Simulation summary

Formula & Space group & System & Theory & Remark & Result & expt. \\
\hline
YZrSe3 & No. 2 & neutral yttrium vacancy, 30-atom cell, chemical potentials of the pure elements & TM & doubtful: it includes the strain energy of another functional's geometry & defect formation energy 3.58 eV & - \\
HgZn2SSe2 & No. 44 & (0 1 0) slab, film thickness 6.1 Å & PBEsol & - & ionization energy 5.38 eV & - \\
CuAl3As2Se2 & P-4m2 & Sb substituting for As, 1 in 8 & MS0 & - & calculated widest gap near the Fermi level 1.252 eV; calculated gap between filled and empty levels 1.252 eV & - \\
In2BiSbS4 & P2/m & - & AM05 & doubtful: it includes the strain energy of another functional's geometry & energy of mixing from InBiS2 and InSbS2 in the R-3m structure -1.014 meV/atom & - \\
elemental iron & No. 191 & (11-20) slab, film thickness 7.6 Å & MGGAC & doubtful & work function 5.17 eV & Fe (Im-3m): work function 4.7 eV (approximate value, photoelectric) \\
CdGaBiTe & No. 8 & - & LDA & - & volume 32.0 Å³/atom & - \\
TaNbO5 & No. 5 & nitrogen substituting for oxygen (site 2 of 6), 5% N doping & PBEsol & - & net spin moment of the cell 1 μB; largest spin moment on one atom 0.458 μB & - \\
BaMgBiH & P3m1 & (11-20) surface, 9.6 Å film & HSE06 & - & electron affinity 2.42 eV & - \\
Ta2TiC3 & No. 164 & neutral titanium vacancy, 48-atom cell, chemical potentials of the pure elements & r2SCAN+SOC & - & defect formation energy 7.26 eV & - \\
lonsdaleite elemental silicon & - & vanadium on a lattice site, substituted fraction x = 1/36 & r2SCAN & doubtful: it includes the strain energy of another functional's geometry & substitution energy 2.77 eV & - \\
La3Pt2NiSn3 & No. 189 & - & HSE06 & - & calculated band gap 0.00 eV & - \\
FeRu2Sn3 & No. 74 & - & r2SCAN & - & net moment 0.54 μB/atom & - \\